Calculated properties

Task: estimate the HSE06@PBE result for Hf2SnSiO8 [Pm].
Answer: calculated minimum direct band gap 4.659 eV

Q: What does DFT (PBEsol) give for ZrSi2O6 [C222]?
A: The E_form is -3.0 eV per atom.

Task: estimate the SevenNet-0 (machine-learned potential) result for PbAgOF [P4/nmm].
Answer: E_form -1.0 eV per atom

Task: estimate the PET-OMat-S (machine-learned potential) result for InGaAsBi [Pmm2] (on the lattice of InGaAsSb) (remark: without LO-TO splitting).
Answer: highest Γ-point phonon frequency 213 1/cm